1. MgCd<sub>2</sub>Zn<sub>3</sub>O<sub>6</sub> (space group No. 156): HSE06 computed smallest direct gap 1.402 eV, directional harmonic mean hole mass ⟨1/m<sub>h</sub>*⟩⁻¹ 0.971 m0
2. LaAgMgCd<sub>4</sub> (space group No. 123): SOGGA density of states N(E) averaged over approximately E<sub>F</sub> ± 0.2 eV 0.704 states/eV per atom
3. HfZrS<sub>3</sub>Te (space group No. 156): r2SCAN+D3(BJ) lowest zone-center optical phonon frequency (negative if imaginary) 24.94 1/cm
4. Ag, under uniaxial strain of +1% in the [110] direction: PBEsol EPC constant λ 0.125, electron MFP at 300 K 52.43 nm; vs measured: unstrained Ag (Fm-3m): electron–phonon coupling constant = 0.11 (tunnelling)